First-principles data

HgSbO3 [P4_12_12, no. 92], temperature: 300 by Boltzmann equation in PET-MAD, on a structure that the potential relaxed and DFT didn't => average κL at 300 K (MLIP, BTE) 1.04 W/mK, largest eigenvalue of the κl tensor at 300 K (MLIP + BTE) 1.21 W/mK, phonon thermal conductivity κph in the direction where it is lowest, from the Boltzmann equation with an ML potential at 300 K 0.96 W/mK, MLIP-based Boltzmann-transport lattice thermal conductivity anisotropy (highest/lowest direction) at 300 K 1.26, orientation-averaged phonon thermal conductivity at 300 K excluding phonon-isotope scattering (BTE with MLIP force constants) 1.04 W/mK, mean ratio of phonon linewidth to phonon frequency at 300 K from the Boltzmann equation with MLIP force constants 6.08 %
TiO2 [Pbcn] by DFT-HSE06 => calculated Eg 3.63 eV [lab value: TiO2 (phase not stated): band gap = 3.2 eV (pure)]
Tb2Au2Sn [P4/mbm, no. 127] by DFT-r2SCAN (remark: 4f moments left out) => magnetization M 0.00 μ_B/atom
RhIrS3 [Pca21] by r2SCAN+rVV10 => modulus of elasticity in shear 98 GPa, Young's modulus 248 GPa
Zn2GaAl3 [P-3m1] by optB86b-vdW => volume per atom 16.2 Å^3/atom
LiNbO2 [P63/mmc] by DFT-r2SCAN => calculated smallest direct gap 1.84 eV
LiMg2Be8AlN8 [P312, no. 149] by DFT-HSE06 => E_form -1.13 eV atom⁻¹
ZrSn2O6 [C2/m] by DFT-r2SCAN => E_form -2.40 eV atom⁻¹
ScHfZrN3 [Imm2] by DFT-PBEsol => ρph(300 K) along the most conductive axis 9.86 uOhm cm, maximum-to-minimum directional resistivity ratio 1.36, resistivity due to phonon scattering at 77 K, calculated with Ziman's formula 0.75 uOhm cm, phonon-limited TCR at 300 K 0.466 % per K, τ_Drude(300 K) 9.0 fs, DFT-PBEsol intraband plasma frequency 7.08 eV
TaZn2 [Fd-3m, no. 227] by r2SCAN+rVV10, from the Fermi surface => average Drude plasma frequency 4.17 eV
Ge2IrO6 [P4_2/mnm, no. 136], temperature: 300 by Boltzmann equation in r2SCAN => average phonon broadening relative to mode frequency at 300 K from the BTE with the r2SCAN functional 0.79 %, Wigner coherence term as a fraction of the total lattice thermal conductivity at 300 K (r2SCAN, Boltzmann transport) 1.24 %
Y9CdTaMo5O32 [P2, no. 3] by DFT-PBEsol => bulk modulus 120 GPa